HSEsol predicts that a chalcopyrite zinc germanium dinitride(110) slab (9.6-Å-thick slab) has a VBM depth below vacuum of 6.58 eV. r²SCAN+D3(BJ) predicts that a neutral gallium antisite on the arsenic site (Ga<sub>As</sub>) (site 1 of 6) in As<sub>6</sub>GaIn<sub>6</sub>P in R3m (42-atom supercell) (remark: doubtful: the moment doesn't fit the electron count, so bands are partly filled on this k-mesh) has a net μ<sub>spin</sub> per cell of 0.667 μB and a maximum spin magnetic moment on a single atom of 0.122 μB. PBEsol+D3(BJ) gives the (11-20) surface of Cs3Cl2Br in P-3m1 (12.4 Å film) a VBM depth below vacuum of 5.07 eV. HSE06 gives V substituting for Hg in stannite Cu2HgGeS4 in I-42m (1 in 5) (remark: doubtful) a calculated width of the largest electronic gap close to E<sub>F</sub> of 0.771 eV. As measured, undoped Cu2HgGeS4 (high-temperature orthorhombic, Pmn21) has a band gap of 1.6 eV. PBEsol predicts that Ti substituting for Zr in Zr2ZnGa3 in R-3m (1 in 8) has a D(E) averaged from about 0.4 eV below to about 0.4 eV above E<sub>F</sub> of 0.480 states/eV per atom. EAM (force field) predicts that AuPd<sub>5</sub> in Cmmm has a lowest ω<sub>opt</sub>(Γ) (< 0 if imaginary) of 98.17 cm-1. HSEsol gives an In<sub>3</sub>NiPd(10-10) slab in P-3m1 (15.4-Å-thick slab) a calculated band gap of 0.00 eV. r²SCAN predicts that a substitutional germanium impurity at the silicon site (Ge<sub>Si</sub>) in Hf<sub>3</sub>Si in Pm-3n (25% Ge doping) has a D(E) averaged from about 0.4 eV below to about 0.4 eV above E<sub>F</sub> of 0.986 states/eV per atom. PBEsol gives an atomically thin sheet of MoNb<sub>2</sub>S<sub>6</sub> a WF of 6.09 eV. LDA predicts that a neutral hafnium vacancy (V<sub>Hf</sub>) in Ga<sub>3</sub>Hf<sub>3</sub>Ta<sub>2</sub> in P-31m (48 atoms per supercell, pure elements as reference) (remark: doubtful: it includes the strain energy of another functional's geometry) has a formation energy E<sub>f</sub> of 4.37 eV. HSE03 predicts that Sc2RuZn4 in P4/nmm has a D(E) averaged from about 0.4 eV below to about 0.4 eV above E<sub>F</sub> of 0.197 states/eV per atom. PBEsol gives O<sub>8</sub>SnZn<sub>6</sub> in Fm-3m an atomic volume of 10.7 A^3/atom.